compound  case  functional  result
transition state of the gas-phase oxidative addition IrCp + H2O → IrHCp(OH)  reaction in the triplet state  ωB97X-D3(BJ)  breaking O–H bond length 1.34 Å; MBO of the breaking O–H bond 0.38; distance between the Ir and O atoms of the bond being made 2.07 Å; Ir–O Mayer bond order (forming bond) 0.59; distance between the Ir and H atoms of the bond being made 1.67 Å; Ir–H Mayer bond order (forming bond) 0.61
entrance-channel complex of the gas-phase Rh(CH2CHCH2)(CO) + CH3OH → RhH(CH2CHCH2)(CH3O)(CO) oxidative addition  S = 0  ωB97X-D3(BJ)  O–H separation for the bond that undergoes scission in the reaction 0.96 Å; O-H Mayer bond order (bond broken by the reaction) 0.95; r(Rh–O) for the bond made in the reaction 2.21 Å; bond order (Mayer) of the Rh–O bond formed on going from reactants to products 0.20; r(Rh–H) for the bond made in the reaction 2.66 Å; bond order (Mayer) of the Rh–H bond formed on going from reactants to products 0.00